First-principles data

Task: estimate the r²SCAN result for the (101) surface of BaMn2Bi2 in I4/mmm (8.6 Å film) (remark: not the ground state).
Answer: total magnetic moment per atom 1.9 μ_B/atom

Task: estimate the AM05 result for VH4O2Cl2 in C2/m (remark: not the ground state).
Answer: total magnetic moment per atom 0.3 μ_B/atom

Q: What does r²SCAN give for a (111) film of Mn3Sb (about 9 Å thick)?
A: The total magnetic moment per atom is 2.1 μ_B/atom.

Task: estimate the HSE result for a Sc$_{3}$Ir$_{2}$Co(0 1 0) slab in Cmmm (6.7 Å film) (remark: doubtful).
Answer: total magnetic moment per atom 0.3 μ_B/atom

Q: What does r2SCAN+rVV10 give for Mn4GaAl5 in C2/m?
A: The total magnetic moment per atom is 1.1 μ_B/atom.

Task: estimate the HSE result for a U$_{2}$SbN$_{2}$(11-20) slab in P-3m1 (7.6 Å film).
Answer: total magnetic moment per atom 0.6 μ_B/atom

Q: What does DFT-LDA give for a (100)-oriented film of Rh$_{2}$AgSn$_{2}$ (about 11 Å thick (on the ordered crystal's own axes), with Co for the outermost Rh)?
A: The total magnetic moment per atom is 0.1 μ_B/atom.

Q: What does HSE give for GdMnO3 in Pnma (remark: not the ground state)?
A: The total magnetic moment per atom is 2.2 μ_B/atom.

Q: What does r2SCAN+rVV10 give for BaCa2RuFe2O9 in P3m1?
A: The total magnetic moment per atom is 0.7 μ_B/atom.

Q: What does mBEEF give for a Rb$_{2}$VCl$_{4}$Br$_{2}$(1 0 1) slab in I4/mmm (11.5 Å film)?
A: The total magnetic moment per atom is 0.1 μ_B/atom.

Q: What does GGA-PBEsol give for a TiMn$_{2}$O$_{6}$(10-10) slab in P-31m (4.1 Å film) (remark: not the ground state)?
A: The total magnetic moment per atom is 0.4 μ_B/atom.

Q: What does PBEsol+SOC give for TbAg₂Si₂ (terbium silver silicide) in I4/mmm?
A: The total magnetic moment per atom is 1.2 μ_B/atom.